Computed values

Within DFT-PBEsol, Ga₃In₂As₄Sb (Imm2) is found to have a lowest optical phonon at the zone centre (negative if imaginary) of 34.83 cm⁻¹.

Within hybrid DFT (HSE06), CoIr3Sb4Se4 (R3) (on the lattice of CoIr3Sb4Te4) (remark: without LO-TO splitting) is found to have a highest zone-center phonon frequency of 227 cm⁻¹.

CrWMo2Pt8 (I4/mmm) was studied in PBEsol+DMFT, where its largest lasting moment of a d shell in the paramagnet equals 1.071 μB, its largest instantaneous moment of a d shell equals 2.284 μB and its mass enhancement of the quasiparticles equals 1.369.

Within AM05, ZrTaRu₂ (Fm-3m) is found to have a density of states within about 0.2 eV of the Fermi level of 0.861 states/eV per atom and a mean Fermi velocity of 3.980 10⁵ m/s.